Compound & Symmetry & Case & Theory & Remark & Mean outward shift of the defect site's first shell of neighbours [Å] & Largest shift of a host atom [Å] \\
\hline
alpha-CTa2 & - & neutral missing C atom, 27-site supercell & r2SCAN & - & 0.039 & 0.039 \\
Sc4InN5 & R-3m & neutral N vacancy (site 3 of 3), 30-atom cell & r2SCAN & - & 0.048 & 0.117 \\
Hf6PtAl2 & P-62m, No. 189 & neutral missing Hf atom (12-fold site), 27-site supercell & r2SCAN & - & -0.051 & 0.174 \\
CaMg2Pt & Pnma, No. 62 & neutral Ca-on-Pt antisite defect, 32-site supercell & r2SCAN & - & 0.265 & 0.450 \\
RuNiCuAl3 & P3m1, No. 156 & neutral missing Cu atom, 36-site supercell & r2SCAN & - & -0.044 & 0.180 \\
Rh3PtTe8 & C2/m, No. 12 & neutral Rh-on-Te antisite defect (site 1 of 3), 36-site supercell & r2SCAN & - & -0.080 & 0.791 \\
Al2AsBi & I-42d, No. 122 & neutral missing Al atom, 32-site supercell & r2SCAN & - & -0.180 & 0.384 \\
Cd2Hg3ZnS6 & P3m1, No. 156 & neutral missing S atom (site 5 of 6), 48-site supercell & r2SCAN & - & -0.287 & 1.422 \\
Nb3Mo5CN7 & Pm & neutral Mo vacancy (site 1 of 5), 32-atom cell & r2SCAN & - & 0.078 & 0.232 \\
La5Rh2Bi & Fmmm & neutral Rh-on-Bi antisite, 32-atom cell & r2SCAN & - & -0.147 & 0.332 \\
Hf2CuAs4 & P-4m2, No. 115 & neutral missing Cu atom, 28-site supercell & r2SCAN & - & -0.068 & 0.078 \\
Pd9Cu2Zn & P4/mmm, No. 123 & neutral missing Pd atom (site 1 of 4), 48-site supercell & r2SCAN & - & -0.056 & 0.083 \\
MgSnC2O6 & R-3, No. 148 & neutral missing C atom, 40-site supercell & HSE06 & - & 0.355 & 0.942 \\
TiRhCo4 & F-43m, No. 216 & neutral Rh-on-Ti antisite defect, 24-site supercell & PBEsol & doubtful & -0.010 & 0.011 \\
BaRhBiO6 & P312 & neutral O vacancy, 27-atom cell & r2SCAN & - & 0.201 & 0.351 \\
TaFeCo4 & F-43m, No. 216 & neutral missing Ta atom, 24-site supercell & PBEsol & - & -0.032 & 0.049 \\